Computed values

formula, method, remark, energy of Ge in the substitutional position above its ground-state configuration there [eV], energy of the Ge_Al–v_Al pair above the most favourable Ge configuration there [eV], ΔE of the Ge interstitial or interstitialcy vs. the most stable Ge configuration there [eV]
Ge GB diffusion in fcc Al (along the Σ7 (321)[-111] symmetric tilt GB), DFT (PBEsol), the same calculation in r2SCAN missed its lab check, 0.00, 0.32, 0.24